Computed values

Formula	Space group	Case	Functional	Remark	Result
GaAlAs2 (P-4m2) with C on 12.5% of the Ga sites (1.4×10²¹ cm⁻³)	-	ordered alloy, periodic array of neutral dopants, at the undoped r2SCAN lattice, no spin-orbit coupling	TASK on r2SCAN geometries	not checked against measurements; its carriers are neither clearly free nor bound	calculated average position of the spin-majority impurity-derived gap band with respect to the valence band top 1.31 eV; calculated energy of the in-gap impurity band bottom in the majority-spin channel with respect to the valence band edge 0.72 eV; calculated highest energy of the dopant-induced gap band in the majority spin channel with respect to the VBM 1.46 eV; occupancy of the majority-spin in-gap impurity band 86 %; in-gap IB weight on C (majority spin, ↑) 22 %; contribution of the atoms neighboring C to the majority-spin in-gap impurity band 40 %
gas-phase ion-pair formation e⁻ + Zr(NH2)2(NMe2) → Zr(NH2)2⁻ + NMe2⁺ (rearranged) + e⁻	-	-	PBE0-D3(BJ)//ωB97X-D3(BJ)	not checked against measurements	thermochemical threshold E_th(0 K) 9.38 eV
reaction Pt(acac)2(g) + 3/2 SiH4(g) → Pt(s) + 3/2 SiH3OC(CH3)(CHC(CH3)(O))(g) + 1/2 CH3C(CH2)OH(g) + 1/4 C2H4(g) + 1/2 HCHO(g)	-	acac: acetylacetonate	CCSD(T) with measured sublimation enthalpies	-	ΔH_rxn(298 K) -1.46 eV
amorphous In-Ga-Zn oxide (In:Ga:Zn = 1:3:6)	-	O atom (bonded to 1 Ga and 2 Zn; 2.71 Å from the defect) at an O vacancy holding two H (charge 0; as two H on metals; the missing O was bonded to 2 Ga and 1 Zn; nearest metals Ga at 1.8 Å, Ga at 1.9 Å, Zn at 2.5 Å, Ga at 2.6 Å and Zn at 3.2 Å)	DFT-r2SCAN	not checked against measurements; a learned potential made the glass; with the core hole its sign may differ	initial-state contribution to the O 1s binding energy shift from the average over O atoms in the defect-free film -0.19 eV; initial-state oxygen 1s core-electron binding energy minus that of the same atom without the defect -0.01 eV
SiC	P6_3mc	interstitial copper at the (0001) quadruple Shockley stacking fault, (4,4) in Zhdanov notation,, 4H polytype, Zhdanov notation read towards the Si face, charge state +1	r2SCAN (VASP)	not checked against measurements; uncertain by about 0.01 eV from the potential step across the fault	segregation energy E_fault − E_far for the lowest site near the polar fault's middle, with E_far taken on the side where the guest's energy is lower 0.050 eV
amorphous mixed oxide of indium, gallium and zinc in the atomic proportions 2:1:2	-	In atom (bonded to 5 O at 2.08 to 2.25 Å), non-defective cell, melt-quench realization 6	DFT-r2SCAN	such values missed their lab check, which had only other elements; a learned potential made the glass	indium-115 quadrupolar coupling C_Q 124 MHz; quadrupolar asymmetry 0.52
amorphous In-Zn oxide (In:Zn = 2:1)	-	O atom (bonded to 1 In and 3 Zn; 2.78 Å from the defect) at interstitial H (charge -1; as H on metal; nearest metals Zn at 1.7 Å, In at 1.9 Å, Zn at 2.8 Å, Zn at 3.0 Å and Zn at 3.4 Å)	LAK on r2SCAN geometries	such values missed their lab check; a learned potential made the glass; usually not the lowest form at this charge; includes a lasting rearrangement of the glass; the sign means little, as η is near 1	¹⁷O quadrupolar coupling constant C_Q 1.73 MHz
hexagonal La2O3	-	Y–vacancy defect pair (YLa–VO), charge +1, spin 1/2, on the O site with 6 La at a mean 2.73 Å, about Cs symmetry, nucleus: La with 7 O at 2.35 to 2.78 Å, 6.14 Å from the atom with the most spin, mean of 2 alike	DD-PBE0 on HSE06 geometries	the isotropic part lacks core polarization	¹³⁹La isotropic hyperfine coupling constant 12.2 MHz; lanthanum-139 axial hyperfine parameter b (with A∥ = a + 2b) 0.20 MHz
the aqueous reaction H2O2 + Si(OH)3(PH2) → H2O + Si(OH)3(OPH2)	-	undissociated molecules at 1 mol/L in pure water, no explicit solvent	PBE0-D3(BJ)/SMD//B3LYP-D4	checked against only a few measurements	Δ_rG(25 °C) -384.5 kJ mol⁻¹
amorphous In-Ga-Zn oxide (In:Ga:Zn = 1:1:2)	-	O atom (bonded to 1 In, 1 Ga and 1 Zn; 3.57 Å from the defect) at interstitial H (charge +1; as a hydroxyl; nearest metals In at 2.7 Å, In at 2.8 Å, Zn at 2.9 Å, Zn at 2.9 Å and Ga at 3.1 Å)	DFT-r2SCAN	such values missed their lab check; a learned potential made the glass	¹⁷O quadrupolar coupling constant C_Q 3.81 MHz; quadrupolar asymmetry 0.76
an O vacancy near the interface of orthorhombic HfO2(100) on amorphous SiO2	-	5.7 Å into the orthorhombic HfO2 from interface 2, at a site bonded to 3 Hf	TASK	one site in one model; a metastable level in HSE06; the same calculation in HSE06 missed its lab check	CTL (0/-1) relative to the o-HfO2 VBM 4.95 eV; CTL (-1/-2) relative to the o-HfO2 VBM 4.83 eV
Si	-	Au–B defect pair (AuSi–BSi), most stable configuration of each charge state	DFT-HSE06	the spin is unsure; the pair may not be bound	relaxation volume in charge state -1 with the Fermi level at the valence band maximum -13.5 Å³; relaxation volume (charge state -1, electron reservoir at the CBM) -10.6 Å³; strain derivative of the defect formation energy, dE_f/dε, for biaxial tension in the (001) plane, q = -1, E_F at the VBM 104 meV/%; strain sensitivity of the defect formation energy under [110] uniaxial tensile stress, signed minimum over orientations (q = -1, Fermi level at VBM) 40 meV/%; formation energy change per unit tensile strain under [110] uniaxial stress, highest value over orientations, q = -1, E_F at the valence band maximum 57 meV/%
the Ni vacancy on Ni/Si-terminated δ-Ni2Si(011)	-	ideal cut, lowest-energy termination	RPBE	the same calculation in r2SCAN missed its lab check on pure metals' adatoms; a lower path may exist; may depend on the cell's size; may not be converged with the cell's size; this ideal face wouldn't be stable in equilibrium	migration barrier along [100] 1.39 eV; migration energy perpendicular to [100] 1.23 eV
AuAl2	Fm-3m	vanadium diffusion by exchange with a vacancy, substitutional on the Al site, paired with V_Al	DFT-r2SCAN	this method missed its lab check	E_a for diffusion at constant c_v 0.83 eV
O3 on the (0001) surface of ruthenium precovered with 9.8 CO species per nm²	-	cell cross-section 1.02 nm^2	rev-vdW-DF2	this method missed its lab check on clean surfaces; an adsorbed state may be short-lived; it may split as it lands	adsorbate binding energy (negative = attractive) -2.96 eV
Ni2Al3	P-3m1	V migration by the vacancy mechanism, on Al's site, paired with a vacancy of Al, rich limits set by the pure elements or spontaneous vacancies, ignoring other compounds	optB86b-vdW on r2SCAN geometries	the same calculation in r2SCAN missed its lab check; an upper bound; diffusion in real samples may be far faster	Ni-rich activation energy for diffusion via equilibrium vacancies 2.53 eV; Al-rich activation energy for diffusion via equilibrium vacancies 3.56 eV
a-Ga-Zn-O (cation ratio Ga:Zn = 1:5)	-	Ga atom (bonded to 5 O; 3.75 Å from the defect) at an O vacancy holding one H (charge +1; as H on metal; the missing O was bonded to 1 Ga and 3 Zn; nearest metals Zn at 1.9 Å, Ga at 2.0 Å, Zn at 2.0 Å, Zn at 2.4 Å and Zn at 3.1 Å)	HSE06 on r2SCAN geometries	such values missed their lab check; a learned potential made the glass	⁷¹Ga quadrupole coupling constant (C_Q) 9.3 MHz
α-cristobalite SiO2(101) slab bearing 4.9 single silanols (≡Si-OH) per square nanometer of surface	-	band of the torsion of OH bonded to B (mixed with the skeletal bend at B bonded to three O; the lower in wavenumber of 2 such; 2 modes per cell) at the reacting site before the step B-O-H* + Hf(NMe2)4 → B-O-Hf(NMe2)3* + HNMe2 (earlier: BCl3 binds at O-H and loses Cl as HCl, then H2O replaces the grafted group's Cl with OH, releasing HCl (twice)), supercell cross-section 1.6 nm²	DFT-PBEsol	not checked against measurements; less sure, as it couples to atoms that were held	IR intensity per cell from the dynamic dipole normal to the surface 85 km/mol
diamond-cubic Ge	Fd-3m	P on Ge's site next to a vacancy of Ge, net spin 1 μB at charge -2 and 0 μB at charge -3	HISS	such barriers missed their lab check, and real ones can be far lower	classical barrier for electron capture at charge state -2 (configuration-coordinate diagram) 0.02 eV; Marcus barrier for electron capture in charge state -2 0.03 eV
theta-Al2O3	-	Hf–Mg defect pair (HfAl–MgAl), charge -1, spin 1/2, on the Al site with 6 O at a mean 1.93 Å and the Al site with 6 O at a mean 1.93 Å, about C1 symmetry, nucleus: Al with 6 O at 1.82 to 1.94 Å, 3.04 Å from the atom with the most spin	DFT-HSE06	the sign means little, as η is near 1	²⁷Al C_Q -3.09 MHz; η_EFG 0.94
amorphous mixed oxide of indium, gallium and zinc in the atomic proportions 3:2:1	-	O atom (neighbours In at 2.06 Å (which has 5 O), In at 2.07 Å (5 O), In at 2.15 Å (6 O)), pristine, quenched model 8, 1 eV broadening, energies calibrated against the measured ZnO peak	LAK with a full core hole on r2SCAN geometries	such values missed their lab check; a learned potential made the glass	O K-edge absorption onset at a cross section of 0.25 Mb 531.11 eV; centroid energy of the O K-edge absorption spectrum between 528 and 548 eV 538.16 eV; E_peak (O K-edge XAS, peak 1 of 4) 532.3 eV; absorption peak position E_peak at the O K edge (peak 2 of 4) 535.2 eV; energy of the 3rd of 4 absorption maxima at the oxygen K edge 539.7 eV; position of the 4th of 4 absorption peaks at the O K edge 546.4 eV
IrO2	P4_2/mnm	Zn diffusion by exchange with a vacancy, substitutional on the Ir site, paired with V_Ir	RPBE on r2SCAN geometries	not checked against measurements; a structure wasn't relaxed in its final electronic state	solute–vacancy binding energy (positive = attractive) 0.02 eV
rutile (TiO2)	-	substitutional Os on the Ti site (OsTi), charge +1, spin 3/2, about D2h symmetry, nucleus: Ti with 6 O at 1.93 to 2.00 Å, 3.59 Å from the atom with the most spin, mean of 4 alike	DFT-HSE06	hardly checked against measurements for such a metal	isotropic HFCC of titanium-47 -0.91 MHz; dipolar hyperfine constant T for ⁴⁷Ti (A∥ = a_iso + 2T) -0.20 MHz
a-Ga-Zn-O (cation ratio Ga:Zn = 5:1)	-	O atom (of a hydroxyl; neighbours Ga at 1.91 Å (which has 4 O), Ga at 1.94 Å (5 O); H at 0.970 Å; 0.97 Å from the defect) at interstitial H (charge +1; as a hydroxyl; nearest metals Ga at 2.4 Å, Ga at 2.5 Å, Ga at 2.9 Å, Ga at 3.0 Å and Ga at 3.0 Å), broadening of 1 eV, energy axis shifted so the ZnO peak matches experiment	r2SCAN with a full core hole	not checked against measurements; a learned potential made the glass	σ_peak (O K-edge absorption, 1st of 2 peaks) 1.85 Mb; O K-edge XAS peak cross-section (peak 2 of 2) 0.74 Mb
wurtzite AlN	P63mc	K on Al's site, net spin 0 μB at charge 0 and 1 μB at charge -1	DFT-r2SCAN	the spin is unsure; may be a broken-symmetry spin state	ΔQ (0/-1) 1.79 amu^½ Å; largest atomic displacement between the 0 and -1 charge states 0.19 Å
homogeneous gas-phase protolytic reaction between WCl6 and CH3CH2OH producing W(CH3CH2O)Cl5 and HCl	-	-	r2SCAN-D4//ωB97X-D3(BJ)	the same calculation in ωB97M-V missed its lab check on transition metals' reaction enthalpies	ΔH_rxn at 298 K -62.4 kJ mol⁻¹
Cu(dmap)2 adsorbed on Al/Cu-terminated η2-CuAl(001) (axes b < c < a)	-	dmap: 1-dimethylamino-2-propoxide	detailed balance with unit sticking on optB88-vdW//rev-vdW-DF2	the same calculation in rev-vdW-DF2 missed its lab check on binding energies	log10 of the desorption rate constant in s⁻¹ at 200 °C -35.7; log10 of the desorption rate constant in s⁻¹ at 300 °C -26.1; log10 of the desorption rate constant in s⁻¹ at 400 °C -19.4
2H-WS2	-	S monovacancy (VS), total magnetization (μB): 0 for q = 0, 1 for q = -1	DFT-r2SCAN	from an extrapolated curve; such barriers missed their lab check, and real ones can be far lower	classical barrier for electron capture at charge state 0 (configuration-coordinate diagram) 0.03 eV
PtAl2	Fm-3m	free-standing 1.08 nm thick (100) film, 7 atomic layers, both faces Al-terminated	DFT-r2SCAN	not checked against measurements	formation energy per atom relative to the bulk compound at 0 K (chemical potential of excess atoms taken from aluminum metal) 0.281 eV per atom; surface energy per nominal area at 0 K (excess atoms referenced to Al metal) 1.42 J/m²
a-In-Ga-O (cation ratio In:Ga = 2:1)	-	In atom (bonded to 6 O; 2.71 Å from the defect) at interstitial H (charge -1; as a hydroxyl; nearest metals Ga at 2.4 Å, In at 2.5 Å, In at 2.7 Å, In at 2.9 Å and In at 3.0 Å)	DFT-r2SCAN	not checked against measurements; a learned potential made the glass; the structure isn't a minimum in HSE06; it may ionize in a larger cell; metals trap two of the electrons, and in HSE06 such forms are almost never as stable as charge +1; without the cell's charged background, about 0.2 eV higher per unit of positive charge; with the core hole its sign may differ	initial-state contribution to the In 1s binding energy shift from the average over In atoms in the defect-free film -0.29 eV; initial-state indium 1s core-electron binding energy minus that of the same atom without the defect -0.36 eV
non-crystalline Y2Si2O7	-	one H2 molecule	rev-vdW-DF2 on r2SCAN+rVV10 geometries	not checked against measurements; a learned potential made the glass; in some cells a lower path may be missing	median percolation barrier for permeation through 5 glass cells, each measured from the free gas 1.45 eV; migration barrier from the lowest-energy site to the highest saddle point on the most favorable path through the glass, median across 5 simulation cells 1.56 eV
wet-etch step in which HCl in water breaks the Al-O bond of the Al2O3 cluster model Al(OH)2(H2O)-OAl(OH)2(H2O)	-	route starting with metal binding of the new group, in 1 M pre-associated etchant with 3 extra explicit solvent waters	ωB97M-V/SMD//B3LYP-D4	this method missed its lab check; the vibrations don't confirm a saddle; includes the metal's uptake of water; the metal may hold too few waters; forms with a further bridge, which can be much lower, were left out	Gibbs free energy of TS2 (Al–O bond cleavage) relative to the separated reactants at 25 °C -5.4 kJ mol⁻¹